Calculated properties

- BaAgIn3 intermetallic in No. 107: r²SCAN shear modulus 23.0 GPa, Young's modulus 59.1 GPa, Poisson ratio 0.28, density 6.93 g/cm³, hydrostatic bulk modulus 45.3 GPa, universal anisotropy index 0.43